First-principles data

orthorhombic perovskite terbium cobaltate (temperature: 300 K) was studied in r2SCAN+U, where its phonon frequency at which cumulative κ_lat reaches 50% of the total equals 70 cm^-1 and its phonon frequency at which cumulative κ_lat reaches 90% of the total equals 243 cm^-1.
Within r2SCAN, PtSnO4 (space group I41md) (at 300 K) is found to have a phonon frequency at which cumulative κ_lat reaches 50% of the total of 84 cm^-1 and a phonon frequency at which cumulative κ_lat reaches 90% of the total of 181 cm^-1.